formula, system, theory, remark, result
solid Zr(C14H25N2)2(NMe2)2 (C14H25N2 has SMILES CC(=NC1CCCCC1)[N-]C1CCCCC1), "molecular crystal, sp. gr. P21/c, Z(primitive) = 4", r2SCAN+rVV10//rev-vdW-DF2, the same calculation in rev-vdW-DF2 missed its lab check on differences between like compounds, "vibrationless sublimation energy Δ_subE at 0 K 188.1 kJ mol⁻¹; enthalpy of sublimation at 298 K, estimated as the static sublimation energy minus 2RT 183.1 kJ mol⁻¹"
"Ca and Hf co-doped wurtzite GaN (16.7% and 16.7% of cation sites, respectively)", "(0001) growth plane, 0% biaxial strain, one quasi-random Ga32Ca8Hf8N48 simulation cell, free of domain walls", r2SCAN+rVV10, this method missed its lab check, "out-of-plane d33,f of a substrate-clamped film 6.39 pm/V"
monoclinic (P21/c) ZrO2 with Sr on 3.12% of the cation sites and compensating vacancies on 1.56% of the O sites, "clamped to the polar phase's (001) plane at +2% biaxial strain, in its own lowest orientation, one quasi-random Zr31SrO63 cell", r2SCAN+rVV10, not checked against measurements, "⟨ε^S⟩, static relative permittivity 19.7; clamped out-of-plane static permittivity, with the long and twofold axes both in the film plane 22.1; orientationally averaged ε_∞ 4.80; smallest principal value of ε_r^S (static) 16.7; intermediate principal static dielectric constant (strain-clamped) 20.3; largest eigenvalue of the static dielectric tensor at fixed strain 22.2"
amorphous Si3N4 with 4.3 × 10¹⁴ F/cm² and 4.3 × 10¹⁴ NH/cm², "reaction Mo(CO)6 → Mo(CO)5* + CO, surface cell area 1.16 nm²", HSE06-D3(BJ)//r2SCAN+rVV10, not checked against measurements; its edge-sharing tetrahedra may be unusually reactive; one patch of a glass that a learned potential made; the slab has a lower form, "final-state energy with products adsorbed, relative to reactants at infinite separation -0.13 eV; E(separated products) − E(separated reactants) 0.15 eV; gaseous product desorption energy 0.28 eV"
gas-phase reaction Zn(acac)2(NH3) → Zn(acac)2 + NH3, acac: acetylacetonato, PBE0-D3(BJ), -, Zn-N bond length to the leaving ligand in the reactant 2.112 angstrom; Wiberg-Mayer bond order to the leaving group (total) 0.21; relaxed force constant of the dissociating bond 74 N/m; Bader charge of the leaving ligand in the reactant 0.12 e; electronic bond dissociation energy without fragment relaxation 100 kJ mol⁻¹
"decomposition of adsorbed Al(iPr-amd)(CH3)2 to adsorbed Al(CH3)2 and adsorbed N,N'-diisopropylacetamidinate on the CoAl(110) surface terminated by both aluminum and cobalt", "iPr-amd: N,N'-diisopropylacetamidinate", RPBE//rev-vdW-DF2, -, saddle-point energy with respect to the gaseous reactant 1.25 eV
the 180° domain wall on (100) in polar orthorhombic (Pca21) ZrO2, with the tetragonal pattern kept and the polar layers in register, r2SCAN+rVV10, -, "l_av(Zr), domain interior 2.160 angstrom; mean bond length of Zr at the wall 2.157 angstrom; ⟨d(Zr)⟩, saddle point of wall motion 2.167 angstrom"
boron–sodium neutral-atom pair in isolation, "lowest electronic state found, relative to the separated-atom limit", scalar-relativistic CCSD(T), not checked against measurements, interaction energy ΔE_int at 0.6 Å 101.8 eV; interaction energy ΔE_int at 0.7 Å 60.41 eV; interaction energy ΔE_int at 0.8 Å 37.65 eV; interaction energy ΔE_int at 0.9 Å 24.77 eV; interaction energy ΔE_int at 1 Å 17.13 eV; interaction energy ΔE_int at 1.1 Å 12.31 eV